crystal, case, method, remark, reaction enthalpy at 298 K [kJ/mol]
gas-phase reaction AlCl → Al + Cl, -, ωB97M(2)//PBE0-D3(BJ), not checked against measurements, 508.2
gas-phase reaction Si(CH3)3(N(CH3)2) + Si(NH2)4 → Si(CH3)3(NHSi(NH2)3) + HN(CH3)2, second reactant: a molecular model of an amino group; surface modeled: silicon nitride, PW6B95-D3(BJ)//ωB97X-D3(BJ), not checked against measurements, -16.3